We ran DFT-r2SCAN on ordered Mg0.5Cd0.5SiAs2 [I-4] (at 600 kelvin) and found that its cutoff frequency for 50% of the phonon heat transport is 34 cm^-1 and its cutoff frequency for 90% of the phonon heat transport is 113 cm^-1.

We ran r2SCAN+rVV10 on Cs2MnTiSe4 [Fddd] (at 300 kelvin) and found that its cutoff frequency for 50% of the phonon heat transport is 33 cm^-1 and its cutoff frequency for 90% of the phonon heat transport is 137 cm^-1.

We ran DFT-r2SCAN on AuRhO2 [P6_3/mmc] (at 600 kelvin) and found that its cutoff frequency for 50% of the phonon heat transport is 124 cm^-1 and its cutoff frequency for 90% of the phonon heat transport is 245 cm^-1.

When Zr5Ge4 [P4_12_12] (at 600 kelvin) is calculated with DFT-r2SCAN, the cutoff frequency for 50% of the phonon heat transport is 59 cm^-1 and the cutoff frequency for 90% of the phonon heat transport is 152 cm^-1.

We ran r2SCAN+rVV10 on Ag2MnSnSe4 [Pmn2_1] (at 300 kelvin) and found that its cutoff frequency for 50% of the phonon heat transport is 24 cm^-1 and its cutoff frequency for 90% of the phonon heat transport is 84 cm^-1.

We ran DFT-r2SCAN on PdSnS [P213] (at 600 K) and found that its cutoff frequency for 50% of the phonon heat transport is 47 cm^-1 and its cutoff frequency for 90% of the phonon heat transport is 89 cm^-1.

When Lu2CdS4 [Fd-3m] (at 600 K) is calculated with DFT-r2SCAN, the cutoff frequency for 50% of the phonon heat transport is 28 cm^-1 and the cutoff frequency for 90% of the phonon heat transport is 87 cm^-1.

We ran DFT-r2SCAN on La2MnN3 [Immm] (at 600 kelvin) and found that its cutoff frequency for 50% of the phonon heat transport is 92 cm^-1 and its cutoff frequency for 90% of the phonon heat transport is 319 cm^-1.